At the r2SCAN level, the 12 O atoms (those within 4 Å of the defect) at an O vacancy (charge 0; the missing O was bonded to 1 In, 2 Ga and 1 Zn; nearest metals In at 1.2 Å, Ga at 1.7 Å, Ga at 2.3 Å, Zn at 2.6 Å and In at 3.6 Å) in amorphous InGaZnO4 (cooled at 270 K/ps) (remark: not checked against measurements; a learned potential made the glass) shows an initial-state ⟨EB(defect) − EB(no defect)⟩ for the O 1s level of the same atoms of 0.19 eV.